DFT results

1. bare Ir(100) following fluorine adsorption, 27.2 × 10¹⁴ cm⁻² F added, reaction HF(g) → F(surface) + 1/2 H2(g), 1.18 nm² cell: rev-vdW-DF2//r²SCAN+rVV10 (remark: r2SCAN+rVV10 missed its lab check; a rebuilt layer, which a real surface needn't reach) mean energy change of the reaction on going from zero to this coverage 0.66 eV
2. H-terminated Ge(111) (one H per top Ge atom) with 7.2 H per nm² replaced by Cl, reaction H(surface) + 1/2 Cl2(g) → Cl(surface) + 1/2 H2(g), 1.25 nm² cell: rev-vdW-DF2//r²SCAN+rVV10 (remark: r2SCAN+rVV10 missed its lab check on metals) mean energy change of the reaction on going from zero to this coverage -1.51 eV
3. α-cristobalite SiO2(101) with 4.9 F per nm², after replacing 2.5 O per nm² by 2 F each, reaction O(surface) + 2 HF(g) → 2 F(surface) + H2O(g), 1.63 nm² cell: RPBE//r²SCAN+rVV10 (remark: not checked against measurements) mean energy of reaction for raising the coverage from 1.8 per nm² to this value -0.76 eV
4. bare Mo(211) following bromine adsorption, 16.5 × 10¹⁴ cm⁻² Br added, reaction Br(g) → Br(surface), 0.97 nm² cell: RPBE//r²SCAN+rVV10 (remark: r2SCAN+rVV10 missed its lab check; a rebuilt layer, which a real surface needn't reach; r2SCAN+rVV10's magnetism here may be an artefact) mean energy change of the reaction on going from zero to this coverage -2.15 eV
5. restructured C54 TiSi2(001) with 0.6 I nm⁻² adsorbed on the initially bare surface, reaction 1/2 I2(g) → I(surface), 1.57 nm² cell: r²SCAN+rVV10 (remark: not checked against measurements) mean energy change of the reaction on going from zero to this coverage -2.09 eV
6. initially bare rutile SnO2(110), after replacing 3.1 O per nm² by 2 F each, reaction O(surface) + F2(g) → 2 F(surface) + 1/2 O2(g), 1.29 nm² cell: rev-vdW-DF2//r²SCAN+rVV10 (remark: not checked against measurements; sensitive to the slab's thickness) mean energy change of the reaction on going from zero to this coverage -4.64 eV
7. bare Ru(10-10) following bromine adsorption, 13.1 × 10¹⁴ cm⁻² Br added, reaction 1/2 Br2(g) → Br(surface), 0.92 nm² cell: rev-vdW-DF2//r²SCAN+rVV10 (remark: r2SCAN+rVV10 missed its lab check; a rebuilt layer, which a real surface needn't reach; its electronic state is in doubt; r2SCAN+rVV10's magnetism here may be an artefact) mean energy change of the reaction on going from zero to this coverage -1.47 eV, mean energy of reaction for raising the coverage from 8.7 per nm² to this value -0.09 eV
8. originally bare Cu2O(111) in which 7.3 O per nm² were replaced by 2 Cl apiece, reaction O(surface) + 2 HCl(g) → 2 Cl(surface) + H2O(g), 1.24 nm² cell: rev-vdW-DF2//r²SCAN+rVV10 (remark: not checked against measurements; a rebuilt layer, which a real surface needn't reach) mean energy change of the reaction on going from zero to this coverage -1.80 eV, mean energy of reaction for raising the coverage from 4.8 per nm² to this value -1.10 eV
9. GaN(10-10) with one OH on each top Ga and one H on each top N, after 4.1 OH per nm² are replaced by F, reaction OH(surface) + 1/2 F2(g) → F(surface) + 1/2 O2(g) + 1/2 H2(g), 0.99 nm² cell: HSE06//r²SCAN+rVV10 (remark: not checked against measurements) mean energy change of the reaction on going from zero to this coverage -0.57 eV
10. anatase TiO2(001), initially bare, in which S has replaced 7.0 O nm⁻², reaction O(surface) + H2S(g) → S(surface) + H2O(g), 1.28 nm² cell: HSE06//r²SCAN+rVV10 (remark: not checked against measurements; the starting surface has a lower form) mean energy of reaction for raising the coverage from 5.5 per nm² to this value 0.39 eV
11. initially bare Si0.5Ge0.5(100), with buckled dimers (p(2×2)), after adsorbing 9.8 Cl per nm², reaction HCl(g) → Cl(surface) + 1/2 H2(g), 1.23 nm² cell: rev-vdW-DF2//r²SCAN+rVV10 (remark: r2SCAN+rVV10 missed its lab check on metals; a rebuilt layer, which a real surface needn't reach; one random arrangement of the alloy) mean energy change of the reaction on going from zero to this coverage -1.19 eV
12. bare Al(100) following nitrogen adsorption, 0.8 × 10¹⁴ cm⁻² N added, reaction N(g) → N(surface), 1.27 nm² cell: rev-vdW-DF2//r²SCAN+rVV10 (remark: r2SCAN+rVV10 missed its lab check; a rebuilt layer, which a real surface needn't reach) mean energy change of the reaction on going from zero to this coverage -6.39 eV
13. initially bare NiSi(010) surface (Pnma, shortest axis b) at an adsorbed S coverage of 10.6 nm⁻², reaction S(g) → S(surface), 1.13 nm² cell: RPBE//r²SCAN+rVV10 (remark: not checked against measurements; a rebuilt layer, which a real surface needn't reach; the starting surface has a lower form) mean energy change of the reaction on going from zero to this coverage -3.79 eV
14. W(110) with 7.1 Cl atoms per nm² coadsorbed with a pre-existing (2×1) half monolayer of O in three-fold hollow sites, reaction 1/2 Cl2(g) → Cl(surface), 1.13 nm² cell: rev-vdW-DF2//r²SCAN+rVV10 (remark: r2SCAN+rVV10 missed its lab check; a rebuilt layer, which a real surface needn't reach) mean energy change of the reaction on going from zero to this coverage -1.94 eV, mean energy of reaction for raising the coverage from 3.5 per nm² to this value -1.51 eV
15. Cl-substituted SrO-terminated tetragonal SrTiO3(001), initially bare, with 0.8 O per nm² each swapped for 2 Cl, reaction O(surface) + 2 HCl(g) → 2 Cl(surface) + H2O(g), 1.21 nm² cell: rev-vdW-DF2//r²SCAN+rVV10 (remark: not checked against measurements) mean energy change of the reaction on going from zero to this coverage -3.36 eV
16. TiN(100) surface carrying 8.4 adsorbed iodine atoms per nm², with no adsorbates beforehand, reaction HI(g) → I(surface) + 1/2 H2(g), 0.71 nm² cell: rev-vdW-DF2//r²SCAN+rVV10 (remark: not checked against measurements) mean energy change of the reaction on going from zero to this coverage -1.19 eV